Relaxed structures from a DFT study of interstitial Be at the Ga core of the 90° Shockley partial in GaSb (F-43m)

They can include metastable forms and reference structures, such as a clean host or a free molecule. Learned potentials proposed many of the starting structures, and made any amorphous part.

The defect in the dipole's cell (BeGa288Sb288, charge +2), relaxed in r2SCAN:
577
Lattice="21.2393 -21.3152 0.0118 23.7565 21.3152 -0.032 0 0 17.3492" pbc="T T T"
Sb 22.107 -18.2 0.009
Sb 16.97 -14.636 0.009
Sb 24.479 -14.64 0.004
Ga 19.479 -13.745 0.011
Ga 26.948 -13.714 0.001
Sb 11.883 -11.098 0.019
Sb 19.443 -11.083 0.007
Sb 26.919 -11.073 -0.002
Ga 21.95 -10.197 0.003
Sb 29.427 -7.561 -0.007
Sb 21.984 -7.537 0.005
Ga 31.92 -6.703 0.015
Ga 9.309 -6.628 0.015
Ga 16.987 -6.642 0.001
Ga 24.491 -6.648 0
Sb 31.967 -4.053 0.014
Sb 9.221 -3.955 0.012
Sb 17.123 -3.981 0.003
Sb 24.608 -3.988 0.002
Ga 4.143 -3.113 0.01
Ga 27.118 -3.096 -0.008
Ga 19.663 -3.046 0.006
Ga 22.467 0.445 -0.009
Ga 1.196 0.457 0.018
Sb 8.256 3.105 -0.007
Sb 22.847 3.092 0.006
Sb 38.346 3.061 0.004
Sb 15.543 3.23 -0.011
Ga 25.369 4.01 -0.005
Ga 40.841 4.02 -0.012
Sb 33.097 6.602 0.021
Sb 18.085 6.668 0.013
Sb 25.502 6.666 -0.003
Ga 28.024 7.548 0.001
Ga 35.627 7.521 -0.007
Ga 20.565 7.565 0.001
Sb 13.13 10.175 -0.014
Sb 20.582 10.21 0.002
Sb 28.066 10.212 -0.003
Ga 15.615 11.039 0.025
Ga 23.068 11.107 -0.008
Ga 30.584 11.095 0.011
Sb 23.025 13.763 -0.011
Sb 30.559 13.768 -0.007
Ga 18.057 14.569 -0.016
Ga 25.516 14.652 -0.015
Sb 25.403 17.31 -0.022
Ga 20.402 18.18 -0.018
Sb 3.733 -0.46 0.065
Sb 19.937 -0.399 0.145
Ga 8.572 0.427 0.085
Ga 33.071 3.908 0.067
Ga 18.059 4.035 0.051
Sb 15.586 13.676 0.066
Ga 34.467 -3.264 0.187
Ga 15.235 0.641 0.274
Sb 34.984 -0.684 0.694
Ga 12.921 0.626 1.238
Sb 37.624 -0.662 1.916
Sb 13.257 -3.864 2.01
Sb 11.88 3.168 2.045
Sb 30.626 -11.095 2.142
Ga 13.185 -6.56 2.094
Ga 15.887 -3.008 2.143
Sb 31.1 -0.5 2.118
Sb 23.715 -0.435 2.147
Ga 26.266 0.46 2.089
Ga 42.507 0.472 2.137
Sb 26.631 3.105 2.149
Ga 7.007 4.06 2.121
Ga 9.409 7.595 2.094
Sb 21.653 17.288 2.149
Ga 24.121 18.194 2.146
Sb 18.382 -18.192 2.177
Ga 20.869 -17.287 2.181
Sb 20.746 -14.635 2.176
Sb 28.182 -14.618 2.155
Ga 15.655 -13.794 2.178
Ga 23.237 -13.746 2.172
Sb 15.652 -11.105 2.17
Sb 23.198 -11.091 2.168
Ga 33.128 -10.289 2.158
Ga 10.625 -10.168 2.191
Ga 18.175 -10.206 2.179
Ga 25.688 -10.198 2.169
Sb 33.116 -7.664 2.164
Sb 10.643 -7.466 2.177
Sb 18.216 -7.532 2.184
Sb 25.715 -7.547 2.166
Ga 28.209 -6.67 2.159
Ga 20.741 -6.645 2.174
Sb 5.448 -3.97 2.192
Sb 20.859 -3.983 2.18
Sb 28.302 -4.015 2.16
Ga 38.004 -3.277 2.166
Ga 30.797 -3.157 2.185
Ga 23.385 -3.085 2.165
Ga 7.963 -3.048 2.222
Ga 4.967 0.476 2.223
Be 18.925 0.457 2.194
Sb 19.154 2.935 2.176
Sb 4.565 3.119 2.167
Ga 36.931 3.859 2.165
Ga 21.598 3.976 2.166
Ga 29.203 3.967 2.157
Ga 14.36 4.121 2.158
Sb 21.763 6.636 2.167
Sb 29.296 6.642 2.16
Sb 36.883 6.568 2.154
Sb 14.358 6.738 2.168
Ga 16.862 7.55 2.175
Ga 31.841 7.502 2.203
Ga 24.259 7.552 2.164
Sb 16.861 10.184 2.188
Sb 24.306 10.215 2.164
Sb 31.871 10.199 2.176
Ga 19.337 11.083 2.169
Ga 26.811 11.11 2.163
Sb 19.294 13.731 2.168
Sb 26.787 13.776 2.158
Ga 21.767 14.634 2.159
Ga 29.295 14.674 2.164
Sb 23.771 20.854 2.156
Ga 35.591 -6.82 2.274
Sb 16.598 -0.423 2.251
Sb 34.285 3.008 2.29
Sb 35.561 -4.189 2.375
Sb 7.554 -0.383 2.409
Ga 33.546 0.442 2.61
Ga 10.546 0.703 2.655
Sb 12.788 -0.453 3.94
Ga 12.069 -3.049 4.234
Sb 41.224 -0.464 4.244
Ga 29.867 0.446 4.238
Ga 38.648 0.451 4.198
Sb 16.967 -14.649 4.341
Sb 24.472 -14.643 4.345
Ga 19.477 -13.757 4.343
Ga 26.951 -13.76 4.339
Sb 19.446 -11.096 4.34
Sb 26.905 -11.116 4.334
Ga 14.395 -10.163 4.329
Ga 21.952 -10.207 4.338
Ga 29.387 -10.25 4.319
Sb 29.382 -7.619 4.327
Sb 14.417 -7.468 4.304
Sb 21.988 -7.547 4.335
Ga 31.883 -6.851 4.332
Ga 24.491 -6.652 4.333
Ga 16.961 -6.606 4.347
Sb 31.881 -4.235 4.328
Sb 24.607 -3.996 4.326
Ga 27.111 -3.106 4.325
Ga 19.628 -3.03 4.335
Sb 27.378 -0.452 4.297
Sb 19.908 -0.377 4.274
Ga 22.478 0.446 4.34
Ga 1.227 0.465 4.334
Sb 15.488 3.122 4.31
Sb 22.862 3.095 4.322
Sb 38.315 3.095 4.318
Sb 8.202 3.262 4.329
Ga 17.996 3.974 4.299
Ga 25.386 4.005 4.318
Ga 40.837 4.006 4.306
Ga 10.662 4.175 4.271
Sb 18.059 6.628 4.336
Sb 25.517 6.669 4.325
Sb 10.66 6.786 4.262
Ga 20.541 7.535 4.33
Ga 35.628 7.505 4.333
Ga 13.147 7.608 4.337
Ga 28.04 7.56 4.323
Sb 13.13 10.227 4.339
Sb 20.571 10.186 4.332
Sb 28.09 10.234 4.325
Ga 23.055 11.093 4.332
Ga 30.613 11.138 4.335
Sb 23.016 13.75 4.328
Sb 30.62 13.828 4.326
Ga 18.06 14.595 4.346
Ga 25.505 14.64 4.325
Sb 25.384 17.297 4.317
Ga 20.412 18.199 4.313
Sb 22.116 -18.198 4.352
Ga 24.587 -17.29 4.357
Sb 11.883 -11.109 4.353
Ga 9.389 -6.52 4.354
Sb 39.219 -4.073 4.361
Sb 17.065 -3.932 4.356
Sb 9.403 -3.802 4.359
Ga 4.113 -3.121 4.352
Sb 3.734 -0.463 4.358
Ga 15.3 0.464 4.357
Sb 30.431 3.061 4.353
Sb 33.091 6.591 4.404
Ga 15.632 11.032 4.365
Sb 15.609 13.658 4.406
Ga 34.291 -3.292 4.541
Ga 33.053 3.895 4.464
Ga 8.784 0.702 4.698
Sb 33.799 -0.698 5.065
Ga 11.145 0.645 5.773
Sb 31.147 -0.673 6.257
Sb 37.664 -0.506 6.432
Ga 42.483 0.459 6.42
Sb 11.834 3.16 6.383
Sb 18.353 -18.202 6.514
Ga 20.849 -17.303 6.52
Sb 20.734 -14.646 6.517
Sb 28.186 -14.603 6.523
Ga 23.227 -13.759 6.518
Ga 15.702 -13.743 6.51
Sb 15.675 -11.072 6.494
Sb 23.186 -11.102 6.511
Sb 30.631 -11.091 6.49
Ga 33.123 -10.253 6.521
Ga 10.623 -10.177 6.521
Ga 18.195 -10.193 6.505
Ga 25.677 -10.216 6.502
Sb 25.697 -7.567 6.503
Sb 33.113 -7.627 6.528
Sb 10.635 -7.479 6.523
Sb 18.232 -7.529 6.498
Ga 28.19 -6.709 6.499
Ga 13.171 -6.57 6.494
Ga 20.752 -6.639 6.496
Sb 28.253 -4.066 6.5
Sb 5.429 -4.005 6.509
Sb 20.875 -3.978 6.484
Sb 13.23 -3.876 6.494
Ga 30.743 -3.274 6.477
Ga 37.964 -3.171 6.509
Ga 7.929 -3.069 6.515
Ga 23.403 -3.094 6.497
Ga 15.826 -3.012 6.543
Sb 23.729 -0.445 6.492
Ga 18.718 0.434 6.522
Ga 4.871 0.464 6.541
Ga 26.241 0.478 6.481
Sb 4.589 3.122 6.508
Sb 19.139 3.086 6.506
Sb 26.611 3.119 6.497
Ga 14.323 4.019 6.484
Ga 21.647 3.985 6.49
Ga 29.163 4.003 6.491
Ga 37.037 3.988 6.525
Ga 7.029 4.081 6.539
Sb 21.767 6.647 6.5
Sb 14.343 6.663 6.488
Sb 29.28 6.667 6.502
Sb 36.949 6.656 6.501
Ga 16.838 7.515 6.505
Ga 24.267 7.548 6.494
Ga 31.817 7.54 6.539
Ga 9.422 7.593 6.459
Sb 16.854 10.159 6.529
Sb 24.307 10.208 6.497
Sb 31.86 10.222 6.513
Ga 19.336 11.055 6.501
Ga 26.812 11.096 6.496
Sb 19.304 13.702 6.499
Sb 26.779 13.759 6.491
Ga 21.768 14.64 6.495
Ga 29.285 14.648 6.49
Sb 21.656 17.3 6.487
Ga 24.128 18.205 6.487
Sb 23.79 20.867 6.468
Ga 35.601 -6.805 6.58
Sb 35.569 -4.175 6.648
Sb 7.362 -0.443 6.62
Sb 34.517 3.06 6.634
Sb 16.096 -0.353 6.735
Ga 35.236 0.487 6.944
Sb 11.064 -0.438 8.252
Ga 30.13 0.45 8.538
Sb 14.448 -7.52 8.641
Ga 11.718 -3.038 8.563
Sb 27.542 -0.455 8.584
Sb 41.382 -0.468 8.626
Ga 38.899 0.435 8.553
Sb 30.467 3.091 8.633
Ga 10.689 4.097 8.579
Sb 10.655 6.72 8.615
Sb 22.117 -18.204 8.686
Ga 24.589 -17.302 8.689
Sb 16.97 -14.635 8.685
Sb 24.484 -14.645 8.683
Ga 19.479 -13.746 8.687
Ga 26.95 -13.713 8.682
Sb 11.881 -11.099 8.694
Sb 19.443 -11.083 8.681
Sb 26.92 -11.072 8.674
Ga 14.405 -10.198 8.667
Ga 21.95 -10.195 8.678
Ga 29.411 -10.201 8.659
Sb 29.427 -7.558 8.67
Sb 21.982 -7.533 8.674
Ga 24.491 -6.651 8.673
Ga 31.921 -6.704 8.69
Ga 9.304 -6.636 8.693
Ga 16.985 -6.647 8.67
Sb 31.967 -4.053 8.689
Sb 39.209 -4.104 8.654
Sb 9.215 -3.969 8.7
Sb 17.111 -3.984 8.665
Sb 24.611 -3.989 8.671
Ga 4.15 -3.103 8.692
Ga 19.662 -3.105 8.668
Ga 27.121 -3.097 8.666
Sb 20.013 -0.458 8.656
Ga 1.235 0.453 8.702
Ga 22.526 0.456 8.65
Sb 8.272 3.119 8.668
Sb 22.859 3.103 8.668
Sb 38.345 3.062 8.679
Sb 15.535 3.233 8.684
Ga 33.069 3.908 8.741
Ga 25.381 4.011 8.668
Ga 40.841 4.019 8.666
Ga 18.015 4.054 8.671
Sb 33.096 6.602 8.696
Sb 18.079 6.686 8.681
Sb 25.504 6.668 8.67
Ga 28.025 7.547 8.674
Ga 35.626 7.52 8.667
Ga 13.139 7.561 8.654
Ga 20.564 7.564 8.669
Sb 13.132 10.185 8.659
Sb 20.583 10.211 8.676
Sb 28.065 10.21 8.672
Ga 15.619 11.04 8.697
Ga 23.069 11.109 8.666
Ga 30.582 11.092 8.685
Sb 15.589 13.677 8.74
Sb 23.028 13.765 8.664
Sb 30.556 13.762 8.67
Ga 18.06 14.57 8.659
Ga 25.52 14.656 8.661
Sb 25.411 17.315 8.655
Ga 20.404 18.181 8.658
Sb 3.787 -0.444 8.759
Ga 8.602 0.449 8.77
Ga 34.467 -3.266 8.863
Ga 14.961 0.673 9.002
Sb 34.981 -0.685 9.37
Ga 12.682 0.663 10.025
Sb 37.621 -0.661 10.591
Sb 13.237 -3.869 10.687
Sb 11.887 3.148 10.709
Sb 28.191 -14.617 10.831
Ga 23.24 -13.746 10.848
Sb 15.65 -11.105 10.846
Sb 23.197 -11.09 10.843
Sb 30.63 -11.096 10.82
Ga 33.131 -10.287 10.837
Ga 25.688 -10.198 10.846
Sb 33.117 -7.663 10.84
Sb 25.714 -7.547 10.842
Ga 20.741 -6.653 10.848
Ga 28.208 -6.67 10.837
Ga 13.176 -6.559 10.771
Sb 28.301 -4.014 10.837
Ga 38.004 -3.276 10.841
Ga 15.866 -3.051 10.814
Ga 23.396 -3.093 10.839
Sb 31.095 -0.498 10.793
Sb 23.735 -0.443 10.816
Ga 26.282 0.462 10.761
Ga 42.514 0.472 10.81
Sb 4.592 3.105 10.845
Sb 19.16 3.1 10.844
Sb 26.635 3.108 10.826
Ga 36.928 3.858 10.841
Ga 21.657 4 10.841
Ga 29.206 3.968 10.833
Ga 7.024 4.062 10.805
Ga 14.293 4.151 10.808
Sb 29.296 6.642 10.835
Sb 36.882 6.568 10.83
Sb 21.771 6.656 10.84
Sb 14.363 6.757 10.846
Ga 9.417 7.595 10.778
Ga 16.859 7.56 10.849
Ga 24.268 7.562 10.839
Sb 24.309 10.221 10.839
Ga 19.34 11.085 10.845
Ga 26.813 11.114 10.837
Sb 19.296 13.732 10.843
Sb 26.789 13.777 10.834
Ga 21.769 14.635 10.834
Ga 29.296 14.677 10.84
Sb 21.655 17.289 10.823
Ga 24.123 18.196 10.821
Sb 23.781 20.856 10.827
Sb 18.386 -18.191 10.852
Ga 20.874 -17.29 10.856
Sb 20.749 -14.636 10.85
Ga 15.653 -13.794 10.854
Ga 10.623 -10.17 10.867
Ga 18.174 -10.208 10.852
Sb 10.638 -7.472 10.854
Sb 18.215 -7.535 10.855
Sb 5.455 -3.973 10.869
Sb 20.868 -3.99 10.853
Ga 30.797 -3.157 10.86
Ga 7.96 -3.028 10.907
Sb 16.425 -0.435 10.9
Ga 18.918 0.445 10.868
Ga 5.078 0.463 10.92
Ga 31.841 7.502 10.878
Sb 16.864 10.191 10.864
Sb 31.869 10.197 10.851
Ga 35.593 -6.822 10.95
Sb 34.282 3.008 10.964
Sb 35.561 -4.19 11.05
Sb 7.668 -0.364 11.094
Ga 33.542 0.442 11.284
Sb 12.681 -0.388 12.556
Ga 12.076 -2.984 12.904
Sb 41.223 -0.466 12.912
Ga 29.864 0.447 12.916
Ga 38.647 0.45 12.871
Sb 15.452 3.1 12.949
Ga 10.675 4.117 12.899
Sb 10.662 6.74 12.929
Sb 22.124 -18.2 13.024
Ga 24.596 -17.296 13.023
Sb 16.967 -14.649 13.015
Sb 24.478 -14.648 13.017
Ga 19.477 -13.756 13.015
Ga 26.955 -13.762 13.013
Sb 11.882 -11.109 13.028
Sb 19.445 -11.095 13.014
Sb 26.907 -11.118 13.01
Ga 29.39 -10.254 12.997
Ga 14.392 -10.161 13.005
Ga 21.951 -10.204 13.012
Sb 29.382 -7.622 13.004
Sb 14.414 -7.466 12.98
Sb 21.985 -7.543 13.015
Ga 31.883 -6.852 13.008
Ga 24.49 -6.652 13.009
Ga 16.962 -6.616 13.022
Ga 9.388 -6.51 13.03
Sb 31.881 -4.236 13.004
Sb 39.218 -4.075 13.035
Sb 24.608 -3.996 13.007
Sb 17.058 -3.945 13.029
Sb 9.414 -3.797 13.03
Ga 4.114 -3.119 13.023
Ga 19.632 -3.087 13.023
Ga 27.112 -3.104 13.001
Sb 3.757 -0.459 13.02
Sb 27.373 -0.45 12.979
Ga 15.169 0.435 13.042
Ga 1.246 0.463 13.001
Ga 22.557 0.453 13.025
Sb 22.868 3.105 13.01
Sb 30.43 3.062 13.031
Sb 38.315 3.095 12.992
Sb 8.212 3.23 13.003
Ga 17.942 3.982 13.007
Ga 25.395 4.009 12.998
Ga 40.837 4.006 12.979
Sb 18.048 6.635 13.016
Sb 25.519 6.672 13.002
Ga 20.536 7.53 13.008
Ga 35.627 7.505 13.01
Ga 13.136 7.6 13.012
Ga 28.042 7.562 12.999
Sb 13.126 10.22 13.017
Sb 20.568 10.183 13.008
Sb 28.091 10.235 13
Ga 15.628 11.025 13.044
Ga 23.052 11.092 13.007
Ga 30.613 11.14 13.009
Sb 23.014 13.748 13.003
Sb 30.622 13.829 13
Ga 18.058 14.592 13.021
Ga 25.504 14.64 12.999
Sb 25.386 17.296 12.992
Ga 20.41 18.198 12.986
Sb 20.015 -0.442 13.088
Ga 33.052 3.895 13.141
Sb 33.09 6.592 13.079
Sb 15.608 13.652 13.082
Ga 34.29 -3.292 13.216
Ga 8.785 0.664 13.367
Sb 33.798 -0.698 13.739
Ga 11.076 0.674 14.357
Sb 31.146 -0.672 14.934
Sb 11.831 3.146 15.049
Sb 37.664 -0.508 15.105
Ga 42.479 0.458 15.087
Ga 14.317 4.008 15.127
Ga 9.429 7.569 15.121
Sb 23.785 20.865 15.124
Sb 18.354 -18.202 15.185
Ga 20.848 -17.301 15.186
Sb 20.734 -14.645 15.189
Sb 28.188 -14.613 15.198
Ga 23.227 -13.757 15.184
Ga 15.702 -13.743 15.183
Sb 15.676 -11.071 15.168
Sb 23.186 -11.102 15.183
Sb 30.635 -11.11 15.164
Ga 33.121 -10.257 15.198
Ga 10.624 -10.173 15.197
Ga 18.196 -10.193 15.181
Ga 25.676 -10.215 15.175
Sb 25.696 -7.566 15.179
Sb 33.112 -7.631 15.205
Sb 10.637 -7.475 15.195
Sb 18.232 -7.529 15.177
Ga 28.19 -6.708 15.173
Ga 13.17 -6.556 15.169
Ga 20.752 -6.639 15.183
Sb 28.252 -4.066 15.176
Sb 5.428 -4.01 15.18
Sb 20.875 -3.979 15.189
Sb 13.222 -3.859 15.16
Ga 30.742 -3.274 15.152
Ga 37.963 -3.173 15.182
Ga 7.923 -3.066 15.173
Ga 23.403 -3.093 15.176
Ga 15.827 -3.043 15.229
Sb 23.732 -0.446 15.202
Ga 4.851 0.459 15.224
Ga 26.243 0.479 15.172
Sb 4.588 3.118 15.183
Sb 19.126 3.084 15.187
Sb 26.611 3.12 15.179
Ga 21.641 3.988 15.182
Ga 29.163 4.005 15.17
Ga 37.037 3.987 15.199
Ga 7.032 4.069 15.192
Sb 21.765 6.647 15.178
Sb 14.343 6.653 15.16
Sb 29.28 6.668 15.178
Sb 36.95 6.656 15.175
Ga 16.835 7.511 15.192
Ga 24.267 7.549 15.171
Ga 31.817 7.542 15.215
Sb 16.852 10.155 15.21
Sb 24.306 10.208 15.172
Sb 31.861 10.224 15.188
Ga 19.333 11.053 15.178
Ga 26.81 11.095 15.17
Sb 19.301 13.699 15.174
Sb 26.777 13.756 15.165
Ga 21.765 14.639 15.169
Ga 29.282 14.645 15.163
Sb 21.654 17.298 15.16
Ga 24.124 18.203 15.158
Ga 35.599 -6.807 15.254
Sb 35.568 -4.177 15.322
Sb 7.335 -0.448 15.281
Sb 16.161 -0.39 15.338
Ga 18.765 0.431 15.283
Sb 34.518 3.06 15.309
Ga 35.237 0.487 15.617
Sb 11.092 -0.411 16.901
Ga 30.131 0.45 17.216
Ga 38.9 0.434 17.225
Ga 10.669 4.077 17.227
Ga 14.406 -10.196 17.341
Ga 29.41 -10.204 17.326
Sb 14.451 -7.516 17.311
Sb 39.208 -4.105 17.327
Ga 11.731 -3.025 17.252
Sb 27.545 -0.455 17.268
Sb 41.383 -0.469 17.297
Sb 30.469 3.091 17.309
Sb 10.654 6.704 17.292
Ga 13.139 7.548 17.323
Ga 24.579 -17.293 17.351
